First-principles data

Within r²SCAN, substitutional C on the Si site near the SiO2/4H-SiC(11-20) interface (6.8 Å into the 4H-SiC from interface 1, at a site bonded to 4 C, Fermi level at the VBM of 4H-SiC, against graphite and Si) (remark: one site in one model; not checked against measurements) is found to have a formation energy (charge 0) of 3.87 eV. F occupying the oxygen site in amorphous 2:1:1 In-Ga-Zn oxide (on a threefold O site with Ga (1.86, 1.90 Å) and In (2.05 Å) neighbors in the defect-free host, Fermi energy at the conduction band edge, with respect to ½F2 and ½O2) was studied in HSE06 (relaxed in HSE06) (remark: a learned potential made the glass; not checked against measurements; one site in one model; includes a lasting rearrangement of the glass), where its formation energy (charge +1) equals -1.09 eV. OH on Ir(211) with 1.8 preadsorbed CH2CHCH2 per nm² (simulation cell of 1.09 nm² in the surface plane) was studied in rev-vdW-DF2 (remark: this method missed its lab check on clean surfaces), where its formation energy (against H2O(g) and H2(g)) equals -0.56 eV and its change in adsorption energy from the clean surface (positive if weaker) equals 0.12 eV. CH2 adsorbed on Rh(111) precovered with 1.9 (MeCp) per nm² (1.57 nm² cell) was studied in r2SCAN+rVV10//rev-vdW-DF2 (remark: the same calculation in rev-vdW-DF2 missed its lab check on clean surfaces; the slab's lower magnetic state isn't used), where its formation energy (against CH4(g) and H2(g)) equals 0.75 eV. Within HSE06, Si_Hf near the a-HfO2/a-SiO2 interface (0.3 Å into the amorphous HfO2 from interface 2, at a site bonded to 7 O, Fermi level at the VBM of amorphous HfO2, against Si and hcp Hf) (remark: one site in one model; not converged with the cell's size; a hybrid's energy for a metal is a doubtful reference; not checked against measurements) is found to have a formation energy (charge +2) of 0.87 eV, a formation energy (charge +1) of 2.41 eV, a formation energy (charge 0) of 2.97 eV and a formation energy (charge -1) of 8.29 eV. CH2C adsorbed on Al-terminated NiAl(100) was studied in optB88-vdW//rev-vdW-DF2 (remark: the same calculation in rev-vdW-DF2 missed its lab check), where its formation energy (against CH4(g) and H2(g)) equals 1.88 eV. the H interstitial near the amorphous Al2O3/bixbyite In2O3(001) interface (0.9 Å into the bixbyite In2O3 from interface 1, bonded to 1 O at charge +1, bonded to 1 Al + 1 In at charge -1, Fermi level at the VBM of bixbyite In2O3, against H2 molecules) was studied in HSE06 (remark: one site in one model; not checked against measurements), where its formation energy (charge 0) equals 2.65 eV and its formation energy (charge -1) equals 4.52 eV. further B atom added to Ru(0001) with an existing B coverage of 23.6 atoms nm⁻² (simulation cell of 1.02 nm² in the surface plane) was studied in RPBE//rev-vdW-DF2 (remark: the same calculation in rev-vdW-DF2 missed its lab check on clean surfaces; the surface itself rearranges; the layer has a lower arrangement that the search missed; the search may have missed a lower arrangement of the layer), where its formation energy (against BH3(g) and H2(g)) equals -0.68 eV and its change in adsorption energy from the clean surface (positive if weaker) equals 0.20 eV.